Compound; Space group; System; Theory; Remark; Result; experiment
InGa3Se4; P3m1; -; rev-vdW-DF2; -; calculated band gap Eg 0.44 eV; -
Ti₂V₂Si₃Ge; Pm; uniaxially strained by +2% along [010]; revPBE; -; average DOS within approximately ±0.2 eV of the Fermi level 0.720 states/eV per atom; -
Rb₄AsF; R-3m; -; SevenNet-0 (machine-learned potential); without LO-TO splitting; top zone-centre optical mode 286 cm⁻¹; -
6H-SiC; -; P63mc before relaxation; hybrid DFT (HSE06); -; calculated band gap Eg 3.02 eV; band gap = 2.86 eV (α (mainly 6H), 298 K)
Fe₂HF; P-4m2; pressure: 6 GPa; DFT (PBE); -; "cell parameter a 2.584 Å; unit-cell edge length c 5.510 Å; calculated density 5.944 g/cm^3; mean nearest-neighbor separation 1.784 Å; avg. NN distance at the Fe site (2 neighbors) 1.667 Å"; -
GeSi₂O₆; C222; +3.6% isotropic strain within the (100) plane; DFT (PBEsol); -; cell volume per atom 15.2 Å³/atom; -
cobalt nitride Co₅N₈; F-43m; -; DFT (r2SCAN); -; net magnetic moment μ 0.17 μB per atom; -
barium strontium lead oxide BaSrPb₂O₆; Fm-3m; at the lattice parameters of BaSrTi₂O₆; MACE-MPA-0 (machine-learned potential); -; "GH 105.2 GPa; VRH Young's modulus 283.3 GPa; elastic stiffness coefficient c11 568.4 GPa; elastic stiffness coefficient c12 177.2 GPa; elastic stiffness coefficient c44 67.60 GPa; Poisson's ratio νH in the Hill approximation 0.346"; -
titanium chromium carbide TiCrC₂; R-3m; -; DFT (r2SCAN); -; lowest zone-centre optic mode frequency (negative when imaginary) 159.9 cm⁻¹; -
Re₂HfMoS₄Se₄; -; isolated sheet; SCAN; doubtful; conduction band minimum below the vacuum level 4.75 eV; -
Fe-Co-Ni compound Fe₂Co₃Ni; Cm; -; SevenNet-0 (machine-learned potential); -; formation enthalpy -0.01 eV/atom; -
AlB3As4; Pmm2; -; PBE+D3(BJ); -; cell volume per atom 19.1 Å³/atom; -